Calculated properties

We ran ωB97X-D3(BJ) on WO(NH₂)₃Cl + NH₃ → WO(NH₂)₄ + HCl (gas-phase protonolysis) and found that its length of the newly formed W–N bond in the first product is 1.98 angstrom, its Mayer's bond order for the new tungsten-nitrogen bond in the first-listed product is 1.19, its q_Hirshfeld(W) in product 1 is 0.76 e, its r(H–Cl) for the bond formed in the second product is 1.28 angstrom and its MBO of the newly formed H–Cl bond in product 2 is 0.99.